Computed values

- bixbyite In2O3 exposing an adsorbate-free (111) plane, Mo atom (bonded to 6 F, and to O of the surface) of intact adsorbed MoF6, coverage 0.56 per nm²: r2SCAN ΔSCF on r2SCAN+rVV10 geometries (remark: not checked against measurements; partly dissociated, with a bond stretched by over 18%; at best metastable, as a reacted form is lower; a bond of the surface opens; less sure for a transition metal in a compound) initial-state part of the Mo 3d5/2 shift (relative to Mo bonded to 6 F in gaseous MoF6) -2.22 eV